Calculations on the reaction AlHF* → AlF* + H* on Al-terminated NiAl(100) with optB88-vdW//rev-vdW-DF2 (remark: this method puts whole depositions too far uphill) yield a ΔE of reaction with adsorbates at infinite separation of -0.32 eV.

Calculations on the reaction Al(CH3)3* → Al(CH3)2* + CH3* on Al/Sc-terminated Al3Sc(111) precovered with 2.5 Me-amd per nm² (2.03 nm² cell, Me-amd: N,N'-dimethylacetamidinate) with rev-vdW-DF2 (remark: this method puts whole depositions too far uphill; the layer rearranges into a higher form than its reference, and a lower one may exist) yield a ΔE of reaction with adsorbates at infinite separation of -0.25 eV.

With RPBE//r2SCAN+rVV10, we obtain for the ligand transfer F* + B(NMe2)3 → NMe2* + BF(NMe2)2, which hands NMe2 to a top Zn atom (originally bonded to 4 F and 1 O) on fluorine-passivated wurtzite ZnO(10-10) with 11.9 fluorine atoms per nm² (1.34 nm² supercell) (remark: not checked against measurements; the surface is metastable, as it has a lower form) an energy of the separated products relative to the separated reactants, in the most stable surface configuration found of -0.06 eV.

Calculations on the reaction Bi (second layer) + Si (top layer) → Bi (top layer) + Si (second layer) (direct exchange between the top two layers; the two bonded atoms swap places directly, with no adatom or vacancy to help) on clean Si(001)-2×1 with +3.0% in-plane biaxial strain (2.51 nm² supercell) with RPBE//r2SCAN+rVV10 (remark: not checked against measurements; a bare dimer is flat rather than buckled in some state; on this stretched face a flat dimer may be lower) yield an energy of reaction to the product, lowest-energy site found of -1.30 eV.

Calculations on the reaction Zr(CH3O)(MeCp)2(CH3)* → Zr(cyclo[C(CH2)CHCHCHCH])(CH3O)(MeCp)(CH3)* + H* on Si-terminated ZrSi2(021) (axes c < a < b) with r2SCAN+rVV10//rev-vdW-DF2 (remark: this method puts whole depositions too far uphill) yield a ΔE of reaction with adsorbates at infinite separation of -0.04 eV.

Calculations on the reaction O-H* + O-Ti(NMe2)3* → (O)2Ti(NMe2)2* + HNMe2 (later ligand exchange; following O-H* + Ti(NMe2)4 → O-Ti(NMe2)3* + HNMe2; the grafted Ti is bonded to one O of the surface) on Si(100)-(2×1), with one OH and one H on each dimer, and every OH on the same side of the row (1.18 nm² cell) with HSE06-D3(BJ)//r2SCAN+rVV10 with a CCSD(T) cluster correction (remark: not checked against measurements; may be largely strain) yield a reaction energy ΔE with the products at infinite separation of -0.02 eV, a ΔE_rxn to the adsorbed products, prior to product desorption of -0.55 eV and a desorption energy E_des of the gaseous product of 0.53 eV.

Calculations on the reaction H* + H* → H2(g) (recombinative desorption) at two bonded surface atoms (Ga-H and Sb-H) on otherwise clean (110)-oriented GaAs surface (1.35 nm² supercell) with r2SCAN+rVV10 (remark: not checked against measurements) yield a reaction energy with products at infinite separation of -0.11 eV, a reaction energy with products still adsorbed of -0.19 eV and an E_des of the gaseous product of 0.08 eV.

Calculations on the etch step (*Ge)Ge(OH)3 + H2O(g) + NH3(g) → *GeH + Ge(OH)4(g) + NH3(g) (H2O breaking the last Ge-Ge back bond, with NH3 as the proton's relay; once the site has reacted with 2 H2O) on Ge(110), with one H on each top Ge atom (1.36 nm² cell) with HSE06-D3(BJ)//r2SCAN+rVV10 (remark: not checked against measurements; may include the relief of strain in an etched pit) yield a reaction energy from separated reactants to separated products of -0.65 eV, an energy of reaction from infinitely separated reactants to surface-bound products prior to desorption of -1.26 eV and an E(both gaseous products desorbed) − E(both adsorbed) of 0.61 eV.